Calculated properties

Zr4Mo [C2/m] by DFT (r2SCAN) => shear modulus μ 31 GPa, elastic modulus (E) 84 GPa
rhombohedral CaPbSe2 [No. 166] by HSE06 with spin-orbit coupling where it matters => electron band mass 0.24 m0
cubic C32Si31Ti [No. 215], (100) facet by DFT (r2SCAN) (remark: may be polar) => E_surf 3.50 J/m2
monoclinic BeCaO4Si [No. 9] by DFT (r2SCAN) => incompressibility 105 GPa
tetragonal SnTe3 [No. 123] by r²SCAN+rVV10 => shear modulus μ 14 GPa, elastic modulus (E) 38 GPa
LuGaO3 [P63cm] by hybrid DFT (HSE06) => formation energy -2.83 eV/atom
trigonal Ga3Mo4Se11 [No. 150] by HSEsol => calculated direct band gap 1.90 eV, calculated energy gap including spin-orbit interaction 1.78 eV, ρ_calc 5.93 g/cm^3, energy above the convex hull of competing phases 2 meV atom⁻¹
trigonal SScSi [No. 156] by DFT (PBEsol) => formation energy -1.29 eV/atom
tetragonal HfO8Pb4Ti [No. 117] by hybrid DFT (HSE06) => calculated bandgap 2.96 eV
rhombohedral Al3Ho [No. 166] by DFT (r2SCAN) => formation energy -0.47 eV/atom
orthorhombic Ge2InP [No. 31] by DD-r²SCANH with spin-orbit coupling => DD-r²SCANH E_g(min. direct) − E_g(fundamental) 0.00 eV
orthorhombic IrO4Rh [No. 65], (010) facet by DFT (r2SCAN) => electron work function 6.21 eV
monoclinic F20Pb7Sb2 [No. 12] by r²SCAN+rVV10 => formation energy -2.56 eV/atom
rhombohedral Ca2Ni15Sb2 [No. 166] by DFT (r2SCAN) => net magnetization 0.37 Bohr magnetons per atom
NaNbO2 [R3m] by hybrid DFT (HSE06) => calculated direct band gap 2.48 eV, calculated energy gap including spin-orbit interaction 2.25 eV
PbAs2O6 [P-31m] by DFT (r2SCAN) => electronic dielectric permittivity ε_el (r2SCAN meta-GGA) 4.12